Calculated properties

C1 Mg2 Ti2 (P-3m1)
functional: DFT (r2SCAN)
ρ: 3.11 g/cm^3
E_compound − E_competing phases: 0 meV/atom
cohesive energy Ec: 4.53 eV atom⁻¹
D(EF): 0.46 per eV per atom

BaScSi (P4/nmm)
functional: DFT (PBE)
ρ: 3.99 g/cm^3
E_compound − E_competing phases: 73 meV/atom
cohesive energy Ec: 4.01 eV atom⁻¹
D(EF): 1.14 per eV per atom

RaAl2Ge2 (I4/mmm)
functional: DFT (r2SCAN)
ρ: 5.70 g/cm^3
E_compound − E_competing phases: -106 meV/atom
cohesive energy Ec: 3.72 eV atom⁻¹
D(EF): 0.20 per eV per atom

Cd1 Ni2 Sn1 Y4 (I4/mcm)
functional: DFT (r2SCAN)
ρ: 6.04 g/cm^3
cohesive energy Ec: 4.29 eV atom⁻¹

Li2CeP2 (P-3m1)
functional: DFT (r2SCAN)
ρ: 3.61 g/cm^3
E_compound − E_competing phases: 10 meV/atom
cohesive energy Ec: 3.93 eV atom⁻¹
expt.: density 3.41 g/cm³ (anti-Ce2O2S (La2O3) type)

Mg1 Pt2 Si1 (P63/mmc)
functional: DFT (r2SCAN)
ρ: 11.57 g/cm^3
E_compound − E_competing phases: 45 meV/atom
cohesive energy Ec: 5.23 eV atom⁻¹
D(EF): 0.33 per eV per atom

C2 Ni1 Sr1 (Amm2)
functional: DFT (r2SCAN)
ρ: 5.04 g/cm^3
E_compound − E_competing phases: -48 meV/atom
cohesive energy Ec: 5.61 eV atom⁻¹

Ca1 Cl6 Mg2 (P-31m)
functional: r2SCAN+rVV10
ρ: 2.31 g/cm^3
E_compound − E_competing phases: 27 meV/atom
cohesive energy Ec: 3.92 eV atom⁻¹

C15 SrIr2, treated as non-magnetic
functional: DFT (r2SCAN)
ρ: 13.75 g/cm^3
cohesive energy Ec: 5.67 eV atom⁻¹
D(EF): 1.155 per eV per atom

Mg5 O6 Zn1 (P-3m1)
functional: DFT (r2SCAN)
ρ: 4.18 g/cm^3
E_compound − E_competing phases: 17 meV/atom
cohesive energy Ec: 4.99 eV atom⁻¹

Ag1 O1 Sc3 (Pm-3m)
functional: DFT (r2SCAN)
ρ: 5.08 g/cm^3
E_compound − E_competing phases: 38 meV/atom
cohesive energy Ec: 5.00 eV atom⁻¹
D(EF): 0.75 per eV per atom

F3 Hg1 K1 (Pmma)
functional: DFT (r2SCAN)
ρ: 5.97 g/cm^3
cohesive energy Ec: 2.97 eV atom⁻¹

Ca2 La2 O7 Sn1 (P21)
functional: DFT (r2SCAN)
ρ: 5.46 g/cm^3
E_compound − E_competing phases: 73 meV/atom
cohesive energy Ec: 6.00 eV atom⁻¹

In1 Li1 Se2 (R-3m)
functional: r2SCAN+rVV10
ρ: 5.45 g/cm^3
E_compound − E_competing phases: 36 meV/atom
cohesive energy Ec: 3.41 eV atom⁻¹
expt.: In1 Li1 Se2 (orthorhombic, Pna21): density 4.47 g/cm³

Cu1 Se3 Th1 Tl1 (Cmcm)
functional: r2SCAN+rVV10
ρ: 7.57 g/cm^3
E_compound − E_competing phases: -22 meV/atom
cohesive energy Ec: 4.71 eV atom⁻¹

Ca2 P2 Se6 (P21/c)
functional: DFT (r2SCAN)
ρ: 4.04 g/cm^3
E_compound − E_competing phases: -83 meV/atom
cohesive energy Ec: 3.67 eV atom⁻¹

Cu1 Li1 Se2 Sr1 (Pnma)
functional: r2SCAN+rVV10
ρ: 5.06 g/cm^3
E_compound − E_competing phases: 38 meV/atom
cohesive energy Ec: 4.01 eV atom⁻¹

N3 P1 Sr2 (Cmcm)
functional: DFT (r2SCAN)
ρ: 4.55 g/cm^3
E_compound − E_competing phases: 96 meV/atom
cohesive energy Ec: 4.67 eV atom⁻¹

Pt2 S2 Se1 Te1 (Pmc21)
functional: r2SCAN+D4
ρ: 8.43 g/cm^3
E_compound − E_competing phases: 45 meV/atom

O3 Sn1 Ti1 (R3m)
functional: DFT (r2SCAN)
ρ: 5.64 g/cm^3
E_compound − E_competing phases: 113 meV/atom
cohesive energy Ec: 5.74 eV atom⁻¹

Al1 Co2 Si2 (P-3m1)
functional: DFT (r2SCAN)
ρ: 5.55 g/cm^3
cohesive energy Ec: 4.93 eV atom⁻¹
D(EF): 0.28 per eV per atom

In1 Lu3 Te5 (P21/m)
functional: r2SCAN+rVV10
ρ: 7.17 g/cm^3
cohesive energy Ec: 4.51 eV atom⁻¹

Ca1 Hf1 O4 Sr1 (P4122)
functional: DFT (r2SCAN)
ρ: 5.62 g/cm^3
cohesive energy Ec: 6.54 eV atom⁻¹

Pt5 Si2 (I4/mmm)
functional: DFT (r2SCAN)
ρ: 15.87 g/cm^3
cohesive energy Ec: 6.06 eV atom⁻¹
D(EF): 0.30 per eV per atom

Ba1 Hg1 Pt1 Sr1 (F-43m)
functional: DFT (r2SCAN)
ρ: 8.73 g/cm^3
E_compound − E_competing phases: 124 meV/atom
cohesive energy Ec: 3.12 eV atom⁻¹
D(EF): 0.68 per eV per atom

Ac3Pd2As2 (R-3m)
functional: DFT (r2SCAN)
ρ: 8.38 g/cm^3
E_compound − E_competing phases: 44 meV/atom
cohesive energy Ec: 4.83 eV atom⁻¹
D(EF): 0.25 per eV per atom

La3 S3 Sb1 (P213)
functional: r2SCAN+rVV10
ρ: 5.74 g/cm^3
E_compound − E_competing phases: 59 meV/atom
cohesive energy Ec: 5.72 eV atom⁻¹

zinkosite (ZnSO4)
functional: r2SCAN+rVV10
ρ: 3.98 g/cm^3
E_compound − E_competing phases: 5 meV/atom
cohesive energy Ec: 4.31 eV atom⁻¹
expt.: density 3.883 g/cm³ (zinkosite, 298 K), cohesive energy 2389 kJ/mol, or 4.1267 eV per atom (atomisation enthalpy at 298 K)

B2 W7 (Cmmm)
functional: DFT (r2SCAN)
ρ: 17.87 g/cm^3
E_compound − E_competing phases: 16 meV/atom
D(EF): 0.45 per eV per atom

Pd8 Ra3 (R3m)
functional: DFT (r2SCAN)
ρ: 10.20 g/cm^3
E_compound − E_competing phases: 52 meV/atom
cohesive energy Ec: 3.76 eV atom⁻¹
D(EF): 0.79 per eV per atom

Ba3Gd4O9 (R3)
functional: DFT (r2SCAN)
ρ: 6.95 g/cm^3
E_compound − E_competing phases: 19 meV/atom
cohesive energy Ec: 6.35 eV atom⁻¹

Cl4 Rb2 Sn1 (Fmm2)
functional: r2SCAN+rVV10
ρ: 2.92 g/cm^3
cohesive energy Ec: 3.28 eV atom⁻¹